Computed values

[LDA] ordered FeSi0.5Ge0.5 (P4/mmm) (remark: doubtful: it includes the strain energy of another functional's geometry): mixing energy relative to FeSi and FeGe in the Pm-3m structure = 38.02 meV/atom
[HSE06] ordered FeSi0.25Ge0.75 (Im-3m) (remark: doubtful: it includes the strain energy of another functional's geometry): mixing energy relative to FeSi and FeGe in the Pm-3m structure = 34.11 meV/atom